magnesium oxide (MgO), Na(Mg)–Na(Mg), charge -1, spin 1/2, about C2v symmetry, nucleus: Mg with 6 O at 2.03 to 2.12 Å, 2.05 Å from the atom with the most spin, mean of 2 alike / PBEsol on HSE06 geometries (remark: HSE06, which gave the structure, may spread the hole too far; the isotropic part lacks core polarization) / ²⁵Mg isotropic hyperfine coupling constant 2.40 MHz / axial component b of the ²⁵Mg hyperfine tensor (A∥ = A_iso + 2b) -0.28 MHz